PBE+D3(BJ) run on Mo3ReS8 (Imm2, no. 44), shear strain of +1.8% between the [001] and [010] directions finished: average nearest-neighbor distance = 2.392 Å, distance from molybdenum to the closest atom in its first coordination shell = 2.397 Å, longest Mo–neighbour distance in the first coordination sphere = 2.439 Å
rigid-ion Morse (force field) run on Li2ZnO2 (P-3m1, no. 164) finished: atomic volume = 9 Å^3/atom
DFT (PBE) run on MgZnO2 (P3m1, no. 156), biaxial ε∥ = +1.2%, (0001) plane finished: (0001) out-of-plane strain = -1.280 %
DFT (PBE) run on HfPd4AuZn2 (R-3m) finished: theoretical Eg = 0.0 eV
PET-OMat-S+D3(BJ) (machine-learned potential) run on Ga3AlAs4 (Amm2, no. 38) finished: energy per atom referenced to the Pmm2 atomic arrangement = -0.182 meV per atom
DFT-LDA run on NiAs-type zirconium monotelluride (P63/mmc, no. 194) finished: density of states within about 0.2 eV of the Fermi energy = 0.373 states/eV per atom
PBE+D3(BJ) run on SrSnO2 (P4mm) finished: ρ_calc = 5.881 g/cm3, average nearest-neighbor distance = 2.288 Å, lattice parameter along the a axis = 4.196 Å, c = 3.823 Å, ⟨d⟩ from the Sr site to its 4 NNs = 2.499 Å
DFT (PBE) run on BiAlPAs (Pmm2) finished: average Fermi velocity = 5.268 10⁵ m/s
vdW-DF-cx run on Mo2S3Se, nanosheet, in-plane strain: +1%, biaxial (remark: doubtful) finished: directionally averaged hole effective mass (harmonic mean) = 0.599 m_e
mBJ run on 15R-zinc monosulfide finished: directionally averaged hole effective mass (harmonic mean) = 0.592 m_e; vs experiment: ZnS (phase not stated): hole mass 0.58 m_e (300 K, zincblende and wurtzite not distinguished)
DFT (PBEsol) run on cubic SrTiO3 (Pm-3m), at 6 GPa (remark: doubtful) finished: static dielectric constant κ = 311; vs experiment: SrTiO3 (cubic, Pm-3m) at ambient pressure: static permittivity 310
PET-OMat-S (machine-learned potential) run on GeSi2N4 (P21/m, no. 11) finished: atomic volume = 11 Å^3/atom
DFT (PBEsol) run on TiSiO4 (titanium orthosilicate) (P2, no. 3) finished: bulk elastic modulus = 13 GPa
DFT (PBEsol) run on Ge3Si3N8 (C2) finished: lattice parameter along the a axis = 9.366 Å, cell length b = 6.638 Å, c = 6.577 Å, ρ_calc = 4.714 g/cm3, average nearest-neighbor distance = 1.763 Å, cell angle beta (conventional cell) = 134.5 degrees
r2SCAN+D3(BJ) run on TaMo3S8 (Imm2, no. 44), biaxial ε∥ = -1.5%, (010) plane finished: atomic volume = 18 Å^3/atom
DFT (PBE) run on Ta3W4Ag (Pm, no. 6), uniaxial [010] strain of -0.5% finished: atomic volume = 17 Å^3/atom